DFT results

## Zr$_{6}$FeHg$_{5}$ (space group Immm, #71)
PET-OMat-S (machine-learned potential) results
formation energy: -0.13 eV per atom

## UCu2Si2 (space group P4/nmm), +1% biaxial strain in the (100) plane
PBEsol results
unit-cell edge length c: 9.619 Å
theoretical density: 9.118 g/cm^3
mean nearest-neighbour distance: 2.463 Å
minimum distance from U to its nearest neighbors: 3.031 Å
maximum first-shell bond length around uranium: 3.161 Å
strain component in the direction normal to (100): -1.034 %